Computed values

Within RPBE on r2SCAN geometries, Ru hopping between interstitial positions in AlTa₂C in P6₃/mmc, no. 194 (remark: not checked against measurements) is found to have an Em in the (001) plane of 0.38 eV, an upper bound on the migration barrier for three-dimensional diffusion of 8.41 eV and a solution energy at the highest saddle point, relative to bulk Ru of 1.74 eV.